* PbGeSe$_{3}$ (space group P2/m): rev-vdW-DF2 average bond length from Ge to its 6 closest atoms 2.788 Å, average bond length from Pb to its 6 closest atoms 2.956 Å
* PdRhIr (space group P$\bar{3}$m1): DFT (r2SCAN) calculated band-gap energy 0.00 eV
* RhMg$_{2}$Ca (space group Cmcm), neutral magnesium vacancy, 32-atom simulation cell: DFT (r2SCAN) average outward displacement of the defect's nearest neighbors -0.023 Å, displacement d$_{max}$ of the most displaced host atom 0.159 Å
* In$_{5}$N$_{2}$PAs$_{2}$ (space group R3m): PET-OMAD-S (machine-learned potential) (remark: without LO-TO splitting) highest optical phonon frequency at Γ 514 1/cm
* La2Au3Zn6 (space group P31m), neutral Au-on-Zn antisite (8-fold site), 33-atom cell, from the pure elements: hybrid DFT (HSE06) (remark: doubtful: it includes the strain energy of another functional's geometry) E$_{form}$ -0.44 eV
* AlCo$_{3}$Y$_{2}$Ge$_{4}$ (space group P$\bar{4}$m2): DFT-PBEsol average DOS within approximately ±0.4 eV of the Fermi level 0.674 states/eV per atom, largest local magnetic moment (spin contribution) 0.000 μ_B
* (11$\bar{2}$0)-oriented Cd$_{2}$PbSTe$_{2}$ surface (space group P3m1), 11.7 Å thin film: DFT (LDA) (remark: doubtful: it includes the strain energy of another functional's geometry) γ$_{surf}$ 0.30 J m⁻²
* Ra3Mg2Sb4 (space group C2/m), Bi substituting for Sb (3-fold site), 1 in 16: DFT (r2SCAN) a 18.67 Å, lattice constant b 4.963 Å, unit-cell edge length c 8.017 Å, average distance from the dopant site to its 3 nearest neighbors 2.965 Å, volumetric strain based on volume per atom 0.233 %
* (010)-oriented SnPd$_{2}$Ca surface (space group Pmmn), 10.2 Å thin film: hybrid DFT (HSE06) work function φ 3.90 eV
* ordered WS$_{0.5}$Te$_{1.5}$ (space group Pm): rev-vdW-DF2 atomic volume 24.7 Å3/atom
* (010)-oriented Cu$_{5}$Sb surface (space group C2/m), 7.5 Å thin film: DFT-PBEsol (remark: doubtful) average DOS within approximately ±0.2 eV of the Fermi level 0.232 states/eV per atom
* (100)-oriented Nb$_{5}$Ta$_{4}$ surface (space group I4/mmm), 9.8 Å thin film: DFT-PBEsol average DOS within approximately ±0.2 eV of the Fermi level 0.846 states/eV per atom